{"formula": "selenium dioxide (SeO2)", "sg": "P1, triclinic", "xc": "HSE06+D3(BJ)", "calculated E_gap [eV]": 4.73}
{"formula": "Y4Ag3Zn", "sg": "P4/mmm, tetragonal", "case": "+2% biaxial strain in the (001) plane", "xc": "MN15-L", "electronic DOS in a window of about ±0.2 eV centered on the Fermi energy [states/eV per atom]": 0.879}
{"formula": "ordered Mg0.25Zn0.75Pt", "sg": "I4/mmm, tetragonal", "xc": "LDA", "electronic DOS in a window of about ±0.2 eV centered on the Fermi energy [states/eV per atom]": 0.221}
{"formula": "Cu3Au-type PdCu3", "case": "-1% uniaxial strain along [111]", "xc": "vdW-DF2", "electronic DOS in a window of about ±0.2 eV centered on the Fermi energy [states/eV per atom]": 0.366, "mean carrier speed at the Fermi energy [10⁵ m/s]": 7.207, "E_strained − E_unstrained [meV atom⁻¹]": 0.584, "tension-positive uniaxial stress [GPa]": -1.272}
{"formula": "Pb6CdS7", "sg": "I4/mmm", "xc": "PET-OMat-S (machine-learned potential)", "Voigt–Reuss–Hill shear modulus [GPa]": 22.68, "Hill-averaged Young's modulus [GPa]": 57.59, "C11 [GPa]": 78.69, "C12 [GPa]": 43.65, "C13 [GPa]": 9.29, "C33 [GPa]": 94.14}
{"formula": "Fe3Sn2Ge", "sg": "P6/mmm, hexagonal", "case": "spins parallel", "xc": "mTASK", "magnetization M [Bohr magnetons per atom]": 1.24}
{"formula": "Rh3Pt2Ni", "sg": "C2/m, monoclinic", "xc": "PBEsol", "volume per atom [Å3/atom]": 13.6}
{"formula": "ordered Hf0.5Ti0.5Br3", "sg": "P-31m, trigonal", "case": "+4.5% biaxial strain in the (11-20) plane", "xc": "r²SCAN+D3(BJ)", "remark": "doubtful: the cells may be in different spin or electronic states, so their differences needn't come from the stated change", "magnetization M [Bohr magnetons per atom]": 0.25}
{"formula": "Ba3In2O6", "sg": "I4/mmm, tetragonal", "case": "-0.75% uniaxial strain along [100]", "xc": "r2SCAN", "me* [m_0]": 0.36}
{"formula": "TaNb2Cr2N5", "sg": "Imm2, orthorhombic", "case": "at 15 GPa", "xc": "r²SCAN+rVV10", "magnetization M [Bohr magnetons per atom]": 0.49}
{"formula": "C12Cl8N4S2", "sg": "C2/m, monoclinic", "xc": "SOGGA", "remark": "doubtful: it includes the strain energy of another functional's geometry", "E_form [eV/atom]": 0.24}
{"formula": "Co2Cu3Al4", "sg": "Pmmm, orthorhombic", "xc": "PET-OMat-S (machine-learned potential)", "remark": "without LO-TO splitting", "highest Γ-point phonon frequency [cm-1]": 382}
{"formula": "SnSi5", "sg": "P2/c, monoclinic", "xc": "PBEsol", "bulk elastic modulus [GPa]": 81}
{"formula": "NpAsS", "sg": "P4/nmm, tetragonal", "xc": "WC", "magnetization M [Bohr magnetons per atom]": 1.19}
{"formula": "Ac2SiBr2", "sg": "P-3m1, trigonal", "xc": "SevenNet-0+D3(BJ) (machine-learned potential)", "C11 [GPa]": 28.91, "C12 [GPa]": 18.47, "C13 [GPa]": 29.53, "C33 [GPa]": 34.89, "C44 [GPa]": 30.43}
{"formula": "HfTa2C", "sg": "Cmcm, orthorhombic", "xc": "SevenNet-l3i5 (machine-learned potential)", "maximum phonon frequency at Γ (simulation cell) [cm-1]": 692.3, "ΔE relative to the Cmmm ordered structure (67% unlike pairs) [meV atom⁻¹]": 140.4}
{"formula": "Sc2FeCo3", "sg": "R-3m, rhombohedral", "case": "+0.8% biaxial strain in the (0001) plane", "xc": "HSE06", "calculated E_gap [eV]": 0.00}
{"formula": "TiAl3N4", "sg": "Pm-3m", "case": "on the lattice of Al3InN4", "xc": "TASK", "electronic DOS in a window of about ±0.2 eV centered on the Fermi energy [states/eV per atom]": 0.189, "electron spin polarization in an energy window around EF [%]": 26.62, "maximum site-projected spin moment [μ_B]": 0.508}
{"formula": "RbCu2Zn2As3", "sg": "P-4m2", "xc": "PET-OMat-S (machine-learned potential)", "Voigt–Reuss–Hill shear modulus [GPa]": 15.69, "Hill-averaged Young's modulus [GPa]": 41.19, "C11 [GPa]": 64.02, "C12 [GPa]": 22.11, "C13 [GPa]": 27.02, "C33 [GPa]": 49.96}
{"formula": "lithium hexachloroniobate (LiNbCl6)", "sg": "R-3, rhombohedral", "xc": "PBEsol", "C33 [GPa]": 37.08, "C44 [GPa]": 11.32, "polycrystalline transverse sound velocity [km/s]": 1.937, "directionally averaged hole effective mass (harmonic mean) [m_0]": 1.506}
{"formula": "cubic lead titanate", "sg": "Pm-3m, cubic", "xc": "r2SCAN", "remark": "doubtful", "me* [m_0]": 0.72}
{"formula": "Zr4WGe3", "sg": "I4/mcm, tetragonal", "xc": "vdW-DF3-opt1", "electronic DOS in a window of about ±0.4 eV centered on the Fermi energy [states/eV per atom]": 0.598}
{"formula": "La4CoBiSb", "sg": "Amm2", "case": "+1.5% uniaxial strain along [100]", "xc": "r²SCAN+rVV10", "electronic DOS in a window of about ±0.2 eV centered on the Fermi energy [states/eV per atom]": 0.661, "E_strained − E_unstrained [meV atom⁻¹]": 2.229, "tension-positive uniaxial stress [GPa]": 1.471}
{"formula": "C8H4As2", "sg": "P21/c, monoclinic", "xc": "r²SCAN+D3(BJ)", "remark": "doubtful", "electronic DOS in a window of about ±0.4 eV centered on the Fermi energy [states/eV per atom]": 0.022}
{"formula": "MoPd", "sg": "Pmma, orthorhombic", "case": "+1.5% biaxial strain in the (100) plane", "xc": "PET-OMAD-S (machine-learned potential)", "E_strained − E_unstrained [meV atom⁻¹]": 8.357, "avg. in-plane stress (+ = tension) [GPa]": 5.851}
{"formula": "RbTlZn2Bi2", "sg": "P-3m1, trigonal", "xc": "PET-OMat-S (machine-learned potential)", "remark": "without LO-TO splitting", "highest Γ-point phonon frequency [cm-1]": 149}
{"formula": "Sn8GePb7", "sg": "P-4, tetragonal", "case": "-2.4% biaxial strain in the (110) plane, other dimensions held", "xc": "r2SCAN", "electronic DOS in a window of about ±0.4 eV centered on the Fermi energy [states/eV per atom]": 0.146, "avg. in-plane stress (+ = tension) [GPa]": -2.229}
{"formula": "Sn3Sb2Se6", "sg": "P-31m, trigonal", "case": "+2.25% shear strain between [11-20] and [0001]", "xc": "PET-MAD-S 1.6 (machine-learned potential)", "E_strained − E_unstrained [meV atom⁻¹]": 1.246, "shear stress σs [GPa]": 0.604}
{"formula": "Y2MnCo3", "sg": "R-3m, rhombohedral", "xc": "LDA", "E_form [eV/atom]": -0.19}
{"formula": "scheelite-type calcium molybdate", "xc": "vdW-DF3-opt1", "bulk elastic modulus [GPa]": 87, "expt.": "bulk modulus = 80 GPa"}
{"formula": "ScRhGeAl4", "sg": "P4/mmm", "xc": "PBEsol", "bulk elastic modulus [GPa]": 106}
{"formula": "Pt2Pd8MgInGe2", "sg": "I4/mmm, tetragonal", "case": "+2.4% biaxial strain in the (001) plane", "xc": "PBEsol", "electronic DOS in a window of about ±0.4 eV centered on the Fermi energy [states/eV per atom]": 0.615, "E_strained − E_unstrained [meV atom⁻¹]": 8.020, "avg. in-plane stress (+ = tension) [GPa]": 3.545}